First-principles data

When Mn substitution for Co at the Σ11 (113)[11̄0] symmetric tilt GB in fluorite CoSi₂ (one impurity atom per 0.94 nm²) is calculated with PBEsol (remark: not checked against measurements; the solute relaxes over 1 Å off that site), the solute binding energy at the most stable site relative to a substitutional site in bulk CoSi₂, negative if bound is -1.16 eV.